Computed values

MnNb5 (Cmmm, orthorhombic) by RPA@r²SCAN → formation energy -0.01 eV per atom
CdInSbSe (R3m) by WC → formation energy -0.28 eV per atom
ZrMoSi (I4/mmm) by r²SCAN → formation energy -0.68 eV per atom
CoU2C2 (I4/mmm, tetragonal) by MACE-MPA-0 (machine-learned potential) → formation energy -0.22 eV per atom
FeScBC (P4/nmm, tetragonal) by MACE-MPA-0 (machine-learned potential) → formation energy -0.44 eV per atom
Pd7V (I4/mmm, tetragonal) by SevenNet-l3i5 (machine-learned potential) → formation energy -0.16 eV per atom
IrSmCa2 (Cmcm, orthorhombic) by GGA-PBEsol → formation energy -0.29 eV per atom
Au2KAs (Cmcm, orthorhombic) by PET-MAD-S 1.6+D3(BJ) (machine-learned potential) → formation energy -0.37 eV per atom
Au2CeP2 (I4/mmm, tetragonal) by LDA (remark: doubtful: it includes the strain energy of another functional's geometry) → formation energy -0.54 eV per atom
Pd7GeSi6 (P4/mmm, tetragonal) by r²SCAN (remark: doubtful: it includes the strain energy of another functional's geometry) → formation energy -0.19 eV per atom
Nb3Mg2O8 (C2/m, monoclinic) by r²SCAN (remark: doubtful: a missing or small moment may come from starting with too little spin, or none) → formation energy -2.80 eV per atom
AlScLa2O6 (C2/m, monoclinic) by GGA-PBEsol → formation energy -3.49 eV per atom
Mn3Pd3Pt2Ni2 (P4mm) by LDA (remark: doubtful: it includes the strain energy of another functional's geometry) → formation energy 0.07 eV per atom
CdPd3 (P63/mmc, hexagonal) by r²SCAN → formation energy -0.29 eV per atom
AlCuIrZr (P-43m, cubic) by LDA → formation energy -0.58 eV per atom
Zr3NaO6 (Cm, monoclinic) by r²SCAN → formation energy -3.31 eV per atom
GaB4N3P2 (R3m, rhombohedral) by PET-MAD-S 1.6 (machine-learned potential) → formation energy -0.42 eV per atom
Ta2Ca2O7 (Fd-3m, cubic) by HSE → formation energy -3.17 eV per atom
SnCo5As2 (Immm, orthorhombic) by optB86b-vdW (remark: doubtful: it includes the strain energy of another functional's geometry) → formation energy -0.10 eV per atom
IrNi5Ge3 (Amm2, orthorhombic) by HSE → formation energy -0.32 eV per atom
BeHg3Te4 (R3m, rhombohedral) by PET-OMAD-S (machine-learned potential) → formation energy -0.13 eV per atom
Mg2RuGa (P63/mmc) by TM → formation energy -0.14 eV per atom
CuC2N3 (Pnma, orthorhombic) by PET-OMat-S (machine-learned potential) (remark: doubtful: it relaxed to a cell whose proportions differ from the given one's by over 8%) → formation energy 0.23 eV per atom
Cr2Pd3Pt3 (Fmmm), spins ferromagnetic by N12 (remark: doubtful: it includes the strain energy of another functional's geometry) → formation energy -0.12 eV per atom